wurtzite Ga0.75Sc0.25N with 8.33% Al on the cation sublattice, relaxed lattice parameters and positions (zero stress), one Ga32Sc12Al4N48 SQS, no configurational averaging; r2SCAN meta-GGA (remark: not checked against measurements); longitudinal bulk acoustic wave velocity along the c axis, open circuit: 7.50 km s⁻¹
wurtzite Al0.83Sc0.17N with Y on 16.7% of the cation sites, stress-free, one quasi-random Al32Sc8Y8N48 cell; DFT (PBEsol); longitudinal bulk acoustic wave velocity along the c axis, open circuit: 8.13 km s⁻¹
wurtzite AlN with 8.33% Lu on the cation sublattice, film orientation (0001), +3% biaxial strain, Al44Lu4N48 simulation cell, one quasi-random structure; DFT (PBEsol) (remark: not checked against measurements); longitudinal bulk acoustic wave velocity along the c axis, open circuit: 8.56 km s⁻¹
Be and Ti co-doped wurtzite AlN (12.5% and 12.5% of cation sites, respectively), relaxed lattice parameters and positions (zero stress), one Al36Be6Ti6N48 SQS, no configurational averaging; r2SCAN meta-GGA; longitudinal bulk acoustic wave velocity along the c axis, open circuit: 9.87 km s⁻¹
wurtzite AlN with 8.33% Gd on the cation sublattice, film orientation (0001), -1% biaxial strain, Al44Gd4N48 simulation cell, one quasi-random structure; DFT (PBEsol) (remark: not checked against measurements); longitudinal bulk acoustic wave velocity along the c axis, open circuit: 9.44 km s⁻¹
Li and Ta co-doped wurtzite AlN (8.33% and 8.33% of cation sites, respectively), relaxed lattice parameters and positions (zero stress), one Al40Li4Ta4N48 SQS, no configurational averaging; DFT (PBEsol); longitudinal bulk acoustic wave velocity along the c axis, open circuit: 8.04 km s⁻¹
wurtzite Al0.75Sc0.25N with 12.5% La on the cation sublattice, relaxed lattice parameters and positions (zero stress), one Al30Sc12La6N48 SQS, no configurational averaging; r2SCAN+rVV10; longitudinal bulk acoustic wave velocity along the c axis, open circuit: 7.97 km s⁻¹
wurtzite Al0.67Sc0.33N with 8.33% B on the cation sublattice, relaxed lattice parameters and positions (zero stress), one Al28Sc16B4N48 SQS, no configurational averaging; DFT-LDA; longitudinal bulk acoustic wave velocity along the c axis, open circuit: 7.92 km s⁻¹
wurtzite GaN with 41.7% La on the cation sublattice, relaxed lattice parameters and positions (zero stress), one Ga28La20N48 SQS, no configurational averaging; DFT (PBEsol) (remark: not checked against measurements); longitudinal bulk acoustic wave velocity along the c axis, open circuit: 5.36 km s⁻¹
wurtzite Al0.67Sc0.33N with 8.33% Y on the cation sublattice, film orientation (0001), +3% biaxial strain, Al28Sc16Y4N48 simulation cell, one quasi-random structure; DFT (PBEsol) (remark: not checked against measurements); longitudinal bulk acoustic wave velocity along the c axis, open circuit: 7.62 km s⁻¹
Mg and Ti co-doped wurtzite Al0.75Sc0.25N (8.33% and 8.33% of cation sites, respectively), relaxed lattice parameters and positions (zero stress), one Al28Sc12Ti4Mg4N48 SQS, no configurational averaging; HSE06 hybrid DFT; longitudinal bulk acoustic wave velocity along the c axis, open circuit: 8.65 km s⁻¹
wurtzite Al0.75Sc0.25N with 16.7% La on the cation sublattice, film orientation (0001), -2% biaxial strain, Al28Sc12La8N48 simulation cell, one quasi-random structure; r2SCAN+rVV10 (remark: not checked against measurements); longitudinal bulk acoustic wave velocity along the c axis, open circuit: 7.89 km s⁻¹